DFT results

- Rb₂K₂Ag₂AsP (Pm): r2SCAN formation enthalpy -0.5 eV atom⁻¹
- Ca₂AuN (R3m): PBEsol formation enthalpy -0.8 eV atom⁻¹
- HfTi₂GeC₄ (P3m1): PBEsol formation enthalpy 0.0 eV atom⁻¹
- C54 TiGe2 (Fddd): LDA (remark: doubtful: it includes the strain energy of another functional's geometry) formation enthalpy -0.5 eV atom⁻¹
- Zr₂CN (P4mm): LDA (remark: doubtful: it includes the strain energy of another functional's geometry) formation enthalpy -1.7 eV atom⁻¹
- Sr₂HgI₄ (R3̄m): LDA formation enthalpy -1.7 eV atom⁻¹
- Sr₂MnSnO₆ (I4/m): SOGGA formation enthalpy -2.3 eV atom⁻¹
- SrPtZn2 (R3m): r2SCAN formation enthalpy -0.6 eV atom⁻¹
- Ta₅Ru (C2/m): PET-OMat-S (machine-learned potential) formation enthalpy -0.2 eV atom⁻¹
- Sc₄Ag₄AlIn₃ (Imm2): PBEsol (remark: doubtful: it relaxed to a cell whose proportions differ from the given one's by over 8%) formation enthalpy -0.4 eV atom⁻¹
- Mg3ZnS2SeTe (Pm): PBEsol formation enthalpy -1.1 eV atom⁻¹
- IrB₂ (P6₃/mmc): LDA formation enthalpy -0.1 eV atom⁻¹
- ZrNi₃Si₂ (P6/mmm): AM05 (remark: doubtful) formation enthalpy -0.8 eV atom⁻¹
- Sr₂ScO₃Cl (P4/nmm): r2SCAN formation enthalpy -3.3 eV atom⁻¹
- Na3NbS2Se2 (Fmm2): PBEsol formation enthalpy -1.0 eV atom⁻¹
- MgHf₂Au₃ (P4/mmm): PBEsol formation enthalpy -0.5 eV atom⁻¹
- Rb₂NaNbSe₄ (I4̄2m): MS1 formation enthalpy -1.1 eV atom⁻¹
- SrAgPtSi₂ (I4̄m2): SevenNet-l3i5 (machine-learned potential) formation enthalpy -0.6 eV atom⁻¹
- Sr₂PdAgP₂ (P6̄m2): HSE06 (remark: doubtful: it includes the strain energy of another functional's geometry) formation enthalpy -1.0 eV atom⁻¹
- BaPtF (R3̄m): PET-MAD-S 1.6 (machine-learned potential) formation enthalpy -2.5 eV atom⁻¹
- LaSc₂In₂N₅ (C2/m): r2SCAN formation enthalpy -1.1 eV atom⁻¹
- Ti₃Cu (I4/mmm): PBEsol formation enthalpy 0.0 eV atom⁻¹
- LaPdBi₂ (P4/nmm): rev-vdW-DF2 formation enthalpy -0.7 eV atom⁻¹
- TiB3 (C2/m): HSE06 formation enthalpy -0.6 eV atom⁻¹
- CdInGaSe₂Te₂ (C2): LDA formation enthalpy -0.4 eV atom⁻¹
- TaNbAsBi (Pc): PET-OMAD-S (machine-learned potential) formation enthalpy 0.0 eV atom⁻¹
- Sr2TiPtO6 (I4/m): MACE-MPA-0 (machine-learned potential) formation enthalpy -2.5 eV atom⁻¹
- Cu₂YBiO₆ (R3): PBEsol formation enthalpy -1.4 eV atom⁻¹
- B₂NP (R3m): r2SCAN+SOC formation enthalpy -0.4 eV atom⁻¹
- TaWO4 (P-421m): LDA formation enthalpy -2.6 eV atom⁻¹
- Sr₂AuAl (R3m): PET-OMat-S (machine-learned potential) formation enthalpy -0.5 eV atom⁻¹
- Cd₆Zn₂SSe₇ (P3m1): LDA formation enthalpy -0.6 eV atom⁻¹